Simulation summary

* (2×1) phase of Cl-covered Si(001), neutral Ga atom on Si's site, lateral cell area of 2.36 nm²: r²SCAN+rVV10 avg. Ga-host bond length (top atomic layer) 2.47 Å, average bond length between Ga in the second atomic layer and its host neighbors 2.41 Å, mean length of the Ga atom's bonds to the host (in the third atomic layer (between the dimer rows)) 2.41 Å, mean length of the Ga atom's bonds to the host (in the third atomic layer (under a dimer row)) 2.39 Å, mean length of the Ga atom's bonds to the host (in the fourth atomic layer (between the dimer rows)) 2.40 Å, mean length of the Ga atom's bonds to the host (in the fourth atomic layer (under a dimer row)) 2.37 Å